Simulation summary

CrLaSbO6 [Cc, No. 9]; r²SCAN+U; m$_e$* (31° from a*): 6.8 m_e; effective electron mass at 5° to the [10−1] direction: 40 m_e
NbTa$_6$Ti [#38]; r²SCAN; volume per atom: 17.9 Å³/atom
Ba$_8$Ga$_2$In$_3$ [#65]; r²SCAN; minimum barium–gallium bond distance d$_{min}$: 3.54 Å; minimum barium–indium bond distance d$_{min}$: 3.63 Å
AlCuHf [#44]; r²SCAN; minimum copper–aluminum bond distance d$_{min}$: 2.44 Å; minimum hafnium–copper bond distance d$_{min}$: 2.86 Å; minimum hafnium–aluminum bond distance d$_{min}$: 2.87 Å